With vdW-DF3-opt1, we obtain for ZrTeFI in R3m (R3m order with 55% unlike pairs) (remark: doubtful: it includes the strain energy of another functional's geometry) a relative energy vs. the R3m ordering with 40% heteroatomic pairs of 9.044 meV per atom.